## VNbTa2Zr4Ge4 [C2/m, monoclinic]
PBEsol results
density of states within about 0.4 eV of the Fermi level: 0.541 states/eV per atom
energy of mixing from Zr2TaNbGe2 and Zr2TaVGe2 in the Immm structure: 8.509 meV/atom

## Ta5Cu4Ge4 [P-1], Nb substituting for Ta (11-fold site), 1 in 10
HSE06 results
density of states within about 0.4 eV of the Fermi level: 0.228 states/eV per atom

## intermetallic Rh8Co [I4/mmm, tetragonal], (100) surface plane, 8.0-Å-thick slab
HSE06 results
remark: not the ground state; doubtful: the run may have ended in a false, metastable or unconverged electronic or spin state
work function: 4.5 eV

## Sr6RhGa2 [P31m], neutral Sr vacancy (12-fold site), 27-atom cell
HSE06 results
density of states within about 0.4 eV of the Fermi level: 0.540 states/eV per atom